Calculated properties

- F$_7$RhSn in Pnna, orthorhombic: r²SCAN magnetization M 0.00 μB per atom
- Hf$_8$O$_{15}$ in P1, triclinic: r²SCAN magnetization M 0.00 μB per atom
- N$_{15}$Zr$_{13}$ in C2/m, monoclinic: r²SCAN magnetization M 0.00 μB per atom
- Ba3Ta2VO9 in P-3m1: r²SCAN magnetization M 0.00 μB per atom
- Ca$_2$O$_4$Ti in Pba2, orthorhombic: r²SCAN magnetization M 0.00 μB per atom
- Li2Cd2S3 in R-3m: r2SCAN+rVV10 magnetization M 0.00 μB per atom
- MoBeB in P63/mmc: LDA magnetization M 0.00 μB per atom
- Cs$_2$GaInSe$_4$ in C2, monoclinic: r²SCAN magnetization M 0.00 μB per atom
- CoPd in R-3m, rhombohedral: r²SCAN magnetization M 1.11 μB per atom; vs observed: CoPd (phase not stated): saturation moment per atom = 1.16 μB
- La5Ga3Ti3O18 in C2/m: HSE magnetization M 0.00 μB per atom
- Co$_2$InIrSc$_{12}$Si$_2$ in Immm, orthorhombic: r²SCAN (remark: the magnetic order is undecided) magnetization M 0.00 μB per atom
- AlGaMo in Fdd2, orthorhombic: HSE magnetization M 0.00 μB per atom
- AgO$_4$Rh$_2$ in R-3m, rhombohedral: r2SCAN+rVV10 (remark: the magnetic order is undecided) magnetization M 0.00 μB per atom
- BaBeO$_2$ in I-42d, tetragonal: r²SCAN magnetization M 0.00 μB per atom
- Bi$_4$Hf$_4$LiRe$_{16}$Ta$_{14}$ in P4/mmm, tetragonal: r²SCAN magnetization M 0.00 μB per atom
- CsCu$_2$KSTe in Pmmn, orthorhombic: r²SCAN magnetization M 0.00 μB per atom
- CsN$_{36}$Nb$_5$Si$_{18}$W$_4$ in Amm2, orthorhombic: r²SCAN (remark: the magnetic order is undecided) magnetization M 0.02 μB per atom
- Au$_2$Mo$_3$Si$_4$ in I4/mmm, tetragonal: r²SCAN magnetization M 0.00 μB per atom
- N$_{32}$Si$_{21}$Sr$_7$ in Cm, monoclinic: r²SCAN magnetization M 0.00 μB per atom
- KLi$_2$Te$_4$V in I-42m, tetragonal: r2SCAN+rVV10 magnetization M 0.00 μB per atom
- BaCdO$_2$ in P3$_2$21, trigonal: r²SCAN magnetization M 0.00 μB per atom
- Ru$_3$TbZr$_2$ in P4/mmm, tetragonal: r²SCAN (remark: 4f moments left out) magnetization M 0.00 μB per atom
- BiGe$_3$Rh$_4$ in R3, rhombohedral: r2SCAN+rVV10 magnetization M 0.00 μB per atom
- C$_2$Hf$_3$Sb$_2$ in R-3m, rhombohedral: r²SCAN magnetization M 0.00 μB per atom
- delafossite CuCoO2 in R-3m: r2SCAN+U magnetization M 0.00 μB per atom
- Li$_2$O$_8$Ti$_3$Zn in P4$_3$32, cubic: GGA-PBEsol magnetization M 0.00 μB per atom
- IrPTe in P2$_1$3, cubic: r2SCAN+rVV10 magnetization M 0.00 μB per atom
- AlCu$_4$Ga$_3$Te$_8$ in C2, monoclinic: r2SCAN+rVV10 magnetization M 0.00 μB per atom
- AsInSe$_2$Zn$_2$ in Pmn2$_1$, orthorhombic: r2SCAN+rVV10 magnetization M 0.00 μB per atom
- GaI$_4$Tl in P2$_1$/c, monoclinic: r2SCAN+rVV10 magnetization M 0.00 μB per atom
- AlF$_{48}$GaPt$_7$Sr$_7$ in P1, triclinic: r2SCAN0 magnetization M 0.00 μB per atom
- F$_3$Nb$_2$O$_2$ in C2/c, monoclinic: r2SCAN+rVV10 (remark: the magnetic order is undecided) magnetization M 0.00 μB per atom